Simulation summary

* ThSi2-type YSi2, Pb_{Y}, 1 of 10 replaced: DFT (LDA) (remark: doubtful: it includes the strain energy of another functional's geometry) ΔE_sub 3.74 eV
* Mg5Bi (P-62m), (10-10)-oriented surface, 4.8-Å-thick slab: AM05 (remark: doubtful) average DOS within approximately ±0.2 eV of the Fermi level 0.772 states/eV per atom
* Ti12CO3N2 (Cmm2): MACE-MPA-0 (machine-learned potential) maximum phonon frequency at Γ (simulation cell) 596.0 1/cm
* Pd3In (Pm-3m), Cd_{Pd}, 1 of 24 replaced: DFT (r2SCAN) ΔE_sub -0.53 eV